Computed values

Ag$_2$CaTe$_2$ (space group P$\bar{3}$m1, No. 164) by r2SCAN meta-GGA → reciprocal of the direction-averaged inverse hole effective mass 0.286 mₑ
Be$_4$ZnS$_2$Se$_3$ (space group Imm2, No. 44) by DFT (PBEsol) (remark: doubtful) → reciprocal of the direction-averaged inverse hole effective mass 0.462 mₑ
BaZnOPo (space group P63mc) by r2SCAN meta-GGA → reciprocal of the direction-averaged inverse hole effective mass 0.249 mₑ
barium azide (space group Fddd, No. 70) by EV93 (remark: doubtful) → reciprocal of the direction-averaged inverse hole effective mass 4.646 mₑ